DFT results

The (110) surface of RhCo (I41/amd) (10.2 Å film) was studied in BLYP, where its theoretical band-gap energy equals 0.00 eV. a (110)-oriented NiY3 surface (Pnma) (8.3 Å thick layer) was studied in DFT (PBEsol), where its E_vac − E_F equals 3.20 eV. Within HSE06 hybrid DFT, HgZn5S3Se3 (Pmm2) is found to have a theoretical max. energy gap near E_F of 1.816 eV and a theoretical energy separation between the highest filled and lowest empty states of 1.816 eV. a (100)-oriented Nb2Hf2CN2 surface (Imm2) (8.8 Å thick layer) was studied in HSE06 hybrid DFT, where its DOS within ~0.2 eV of E_F equals 0.294 states/eV per atom.